{"compound": "Ta4SiCN2", "space_group": "Pmm2, orthorhombic", "method": "PET-OMat-S (machine-learned potential)", "remark": "without LO-TO splitting", "highest Γ-point phonon frequency [1/cm]": 581}
{"compound": "TiPtGe", "space_group": "P63mc, hexagonal", "method": "PET-OMAD-S (machine-learned potential)", "remark": "without LO-TO splitting", "highest Γ-point phonon frequency [1/cm]": 250}
{"compound": "Ca2SF2", "space_group": "P-3m1, trigonal", "system": "applied [0001]–[1-100] shear of +4.5%", "method": "AM05", "E(ε) − E(0) [meV atom⁻¹]": 5.328, "shear component of the stress tensor [GPa]": 2.197}
{"compound": "Ba2SrAs2", "space_group": "P-3m1, trigonal", "method": "PET-OMat-S+D3(BJ) (machine-learned potential)", "remark": "without LO-TO splitting", "highest Γ-point phonon frequency [1/cm]": 144}
{"compound": "AgAuIn2", "space_group": "P-3m1, trigonal", "method": "vdW-DF-cx", "average volume per atom [Å³ per atom]": 22.2}
{"compound": "Ta3Mo", "space_group": "P4/mmm", "method": "HSEsol", "mean density of states in a window of roughly ±0.4 eV centred on EF [states/eV per atom]": 0.909}
{"compound": "SrPt5", "space_group": "P6/mmm", "system": "+1.2% biaxial strain in the (10-10) plane", "method": "HSE06", "calculated bandgap [eV]": 0.00}
{"compound": "CdB2O4", "space_group": "Cccm, orthorhombic", "method": "SCAN+rVV10", "average volume per atom [Å³ per atom]": 9.3}
{"compound": "Mo2VSi3", "space_group": "Amm2, orthorhombic", "method": "r²SCAN+SOC", "E_form [eV per atom]": -0.24}
{"compound": "Ta2HfC3", "space_group": "Immm", "method": "MACE-MPA-0 (machine-learned potential)", "compression modulus [GPa]": 351}
{"compound": "Lu2IClBr4", "space_group": "P1, triclinic", "system": "same cell size and shape as In2IClBr4", "method": "r²SCAN+D3(BJ)", "mean NN distance [Å]": 2.695, "average Lu-site bond length (6 nearest neighbors) [Å]": 2.739}
{"compound": "hexagonal BaF2", "method": "HSE06", "calculated bandgap [eV]": 7.99, "experiment": "BaF2 (Fm-3m): band gap = 10.5 eV"}
{"compound": "CsRbV2N4", "space_group": "F-43m", "system": "+1% uniaxial strain along [110]", "method": "r2SCAN", "remark": "without LO-TO splitting", "highest Γ-point phonon frequency [1/cm]": 1055}
{"compound": "Na3Li3H4At2", "space_group": "C222, orthorhombic", "method": "r²SCAN+D3(BJ)", "average volume per atom [Å³ per atom]": 17.1}
{"compound": "TiCu3", "space_group": "Pmmn, orthorhombic", "system": "under uniaxial strain of -2% in the [010] direction", "method": "r²SCAN+D3(BJ)-ATM", "average volume per atom [Å³ per atom]": 12.4}
{"compound": "Pb2GeSSe5", "space_group": "P3m1, trigonal", "system": "same cell size and shape as Sn2GeSSe5", "method": "rVV10", "mean density of states in a window of roughly ±0.2 eV centred on EF [states/eV per atom]": 0.718}